First-principles data

amorphous SiO₂ with 4.1×10¹⁴ OH/cm², reaction O-H* + MoO2Cl2 → O-MoO2Cl* + HCl at a full inhibitor layer of (dimethylamino)trimethylsilane (bound by SiMe3(NMe2) + H* → SiC3H9* + C2H7N; 2.8 per nm²), 1.45 nm² supercell, gas pressure 10 Pa by transition-state theory on HSE06-D3(BJ)//r2SCAN+rVV10 (remark: not checked against measurements; one patch of a glass that a learned potential made; the slab has a lower form; with estimated vibrations) -> log10 of the net rate per site in s⁻¹ at 250 °C, for this reaction in the absence of competing ones -7.6, log10 of the net rate per site in s⁻¹ at 400 °C, for this reaction in the absence of competing ones -6.2, log10 of the net rate per site in s⁻¹ at 550 °C, for this reaction in the absence of competing ones -5.2
amorphous Si₃N₄ with 4.3 NH₂ and 4.3 NH per 100 Å² of surface, reaction [C5HF6O2]* + Ru(tmm)(CO)3 → [C5HF6O2]Ru(tmm)(CO)2* + CO (Ru(tmm)(CO)3 = tricarbonyl(trimethylenemethane)ruthenium) at a full inhibitor layer of hexafluoroacetylacetone (enol) (bound by Hhfac + NH2* → C5HO2F6* + NH3; 1.7 per nm²), less one molecule per cell,, 1.16 nm² supercell, gas pressure 10 Pa by transition-state theory on ωB97M-V//r2SCAN+rVV10 (remark: not checked against measurements; its edge-sharing tetrahedra may be unusually reactive; one patch of a glass that a learned potential made; the slab has a lower form; with estimated vibrations) -> log10 of the net rate per site in s⁻¹ at 150 °C, for this reaction in the absence of competing ones -13.5, log10 of the net rate per site in s⁻¹ at 250 °C, for this reaction in the absence of competing ones -11.1, log10 of the net rate per site in s⁻¹ at 350 °C, for this reaction in the absence of competing ones -9.4
clean Ru(0001), reaction PhCOOH → C7H5O2* + H* (by O-H scission; PhCOOH = benzoic acid), 1.01 nm² supercell, gas pressure 10 Pa by transition-state theory on rev-vdW-DF2//r2SCAN+rVV10 (remark: this method missed its lab check on sticking probabilities) -> log10 of the net rate per site in s⁻¹ at 150 °C, for this reaction in the absence of competing ones 4.4, log10 of the net rate per site in s⁻¹ at 250 °C, for this reaction in the absence of competing ones 4.3, log10 of the net rate per site in s⁻¹ at 350 °C, for this reaction in the absence of competing ones 4.3, log10 of the net rate per site in s⁻¹ at 450 °C, for this reaction in the absence of competing ones 4.2
amorphous Al₂O₃ with 7.2×10¹⁴ OH/cm², reaction [C6H13S]* + MoO2Cl2 → Cl* + [C6H13S]MoO2Cl at a full inhibitor layer of hexanethiol (bound by HexSH + OH* → C6H13S* + H2O; 4.5 per nm²), 1.11 nm² supercell, gas pressure 10 Pa by transition-state theory on optB88-vdW//r2SCAN+rVV10 (remark: not checked against measurements; from a constrained structure, not a true saddle; one patch of a glass that a learned potential made; the separated products may be too high; the slab has a lower form; with estimated vibrations) -> log10 of the net rate per site in s⁻¹ at 250 °C, for this reaction in the absence of competing ones 0.2, log10 of the net rate per site in s⁻¹ at 400 °C, for this reaction in the absence of competing ones 0.1, log10 of the net rate per site in s⁻¹ at 550 °C, for this reaction in the absence of competing ones 0.1
amorphous HfO₂ with 6.7×10¹⁴ OH/cm², reaction O-H* + HfCp(NMe2)3 → O-Hf(C5H5)(NMe2)2* + HNMe2 (HfCp(NMe2)3 = (cyclopentadienyl)tris(dimethylamido)hafnium) at a full inhibitor layer of hexafluoroacetylacetone (enol) (bound by Hhfac + OH* → C5HO2F6* + H2O; 2.5 per nm²), 1.19 nm² supercell, gas pressure 10 Pa by transition-state theory on optB88-vdW//r2SCAN+rVV10 (remark: not checked against measurements; from a constrained structure, not a true saddle; one patch of a glass that a learned potential made; the final products' energy is unknown; with estimated vibrations) -> log10 of the net rate per site in s⁻¹ at 150 °C, for this reaction in the absence of competing ones -53.2, log10 of the net rate per site in s⁻¹ at 250 °C, for this reaction in the absence of competing ones -44.4, log10 of the net rate per site in s⁻¹ at 350 °C, for this reaction in the absence of competing ones -38.4
clean W(110), reaction Mo(cht)(CO)3 → C10H7MoO3* + H* (by C-H scission; Mo(cht)(CO)3 = tricarbonyl(cycloheptatriene)molybdenum) at a full inhibitor layer of trimethoxy(propyl)silane (bound by Si(nPr)(OMe)3 → SiC5H13O2* + CH2O* + ½ H2; 2.0 per nm²), less one molecule per cell,, 1.48 nm² supercell, gas pressure 10 Pa by transition-state theory on optB88-vdW//r2SCAN+rVV10 (remark: not checked against measurements; assumes that the H is carried off; the reference layer relaxed to a lower form; with estimated vibrations) -> log10 of the net rate per site in s⁻¹ at 150 °C, for this reaction in the absence of competing ones -3.6, log10 of the net rate per site in s⁻¹ at 250 °C, for this reaction in the absence of competing ones -0.4, log10 of the net rate per site in s⁻¹ at 350 °C, for this reaction in the absence of competing ones 1.8
m-ZrO₂(-111) hydroxylated with 4.5 bridging OH nm⁻², reaction O-[C5H13O2Si]* + MoO2Cl2 → O-MoOCl2(O[C5H13O2Si])* at a full inhibitor layer of trimethoxy(propyl)silane (bound by Si(nPr)(OMe)3 + H* → SiC5H13O2* + CH4O; 2.3 per nm²), 1.33 nm² supercell, gas pressure 10 Pa by transition-state theory on r2SCAN+rVV10 (remark: not checked against measurements; from a constrained structure, not a true saddle; other bonds change too; the product can fall back, so it assumes a further step that takes 1 s; the true top may be higher; with estimated vibrations) -> log10 of the net rate per site in s⁻¹ at 250 °C, for this reaction in the absence of competing ones -10.8, log10 of the net rate per site in s⁻¹ at 400 °C, for this reaction in the absence of competing ones -11.7, log10 of the net rate per site in s⁻¹ at 550 °C, for this reaction in the absence of competing ones -12.2
clean Mo(110), reaction [C4H9S]* + Ru(tmm)(CO)3 → [C4H9S]Ru(tmm)(CO)2* + CO (Ru(tmm)(CO)3 = tricarbonyl(trimethylenemethane)ruthenium) at a full inhibitor layer of butanethiol (bound by BuSH → C4H9S* + ½ H2; 5.9 per nm²), 1.54 nm² supercell, gas pressure 10 Pa by transition-state theory on optB88-vdW//r2SCAN+rVV10 (remark: not checked against measurements; from a constrained structure, not a true saddle; other bonds change too; the final products' energy is unknown; with estimated vibrations) -> log10 of the net rate per site in s⁻¹ at 150 °C, for this reaction in the absence of competing ones -43.4, log10 of the net rate per site in s⁻¹ at 250 °C, for this reaction in the absence of competing ones -35.7, log10 of the net rate per site in s⁻¹ at 350 °C, for this reaction in the absence of competing ones -30.4
clean Cu(111), reaction [C2H3O2]* + HfCp2Cl2 → Cl* + [C2H3O2]Hf(C5H5)2Cl* (HfCp2Cl2 = dichlorobis(cyclopentadienyl)hafnium) at a full inhibitor layer of acetic acid (bound by AcOH → C2H3O2* + ½ H2; 6.7 per nm²), 1.48 nm² supercell, gas pressure 10 Pa by transition-state theory on optB88-vdW//r2SCAN+rVV10 (remark: not checked against measurements; a higher saddle may lie on the way; a surface atom is drawn up, over an unknown barrier; an unconfirmed saddle; the product can fall back, so it assumes a further step that takes 1 s; with estimated vibrations) -> log10 of the net rate per site in s⁻¹ at 150 °C, for this reaction in the absence of competing ones -17.9, log10 of the net rate per site in s⁻¹ at 250 °C, for this reaction in the absence of competing ones -17.2, log10 of the net rate per site in s⁻¹ at 350 °C, for this reaction in the absence of competing ones -16.7